Calculated properties

Calculations on a free-standing (110) film of 10 cation layers cut from rock salt (Fm-3m) ZnO (2×2 cell, with 3 H2O taken up on each face per 51 Å² cell) with r²SCAN+rVV10 (remark: not checked against measurements) yield a mean interplanar spacing of cation planes 1 and 2 over both film surfaces, indexed from each surface inwards of 1.625 angstrom, a mean interplanar spacing of cation planes 2 and 3 over both film surfaces, indexed from each surface inwards of 1.470 angstrom, a mean interplanar spacing of cation planes 3 and 4 over both film surfaces, indexed from each surface inwards of 1.527 angstrom, a mean interplanar spacing of cation planes 4 and 5 over both film surfaces, indexed from each surface inwards of 1.494 angstrom and a mean interplanar spacing of cation planes 5 and 6 over both film surfaces, indexed from each surface inwards of 1.516 angstrom. Calculations on an unsupported (001) nanosheet comprising 6 cationic layers of t-Hf0.5Zr0.5O2 (P42/nmc) (layered order with alternate Hf and Zr planes, 3.6 × 3.6 × 5.2 Å reference cell for indices, +1.5% biaxial lattice strain, no surface passivation) with r²SCAN+rVV10 (remark: not checked against measurements; it may have no barrier to the lower form; only metastable) yield a mean interplanar spacing of cation planes 1 and 2 over both film surfaces, indexed from each surface inwards of 2.732 angstrom, a mean interplanar spacing of cation planes 2 and 3 over both film surfaces, indexed from each surface inwards of 2.580 angstrom and a mean interplanar spacing of cation planes 3 and 4 over both film surfaces, indexed from each surface inwards of 2.605 angstrom.